PET-OMat-S (machine-learned potential) run on ZrAuIn in F-43m, -2.25% biaxial strain in the (111) plane finished: E_strain = 14.24 meV atom⁻¹, avg. in-plane stress (+ = tension) = -4.585 GPa